{"compound": "Ag1 Al4 Co1 Ru3", "space_group": "Fmm2, #42", "system": "+1.2% biaxial strain parallel to (001)", "method": "PBEsol+DMFT", "theoretical bandgap [eV]": 0.00}
{"compound": "Cs1 H1 I2", "space_group": "I4/mcm, #140", "system": "-1% [100] uniaxial strain", "method": "DFT (LDA)", "volume per atom [A^3/atom]": 37.5}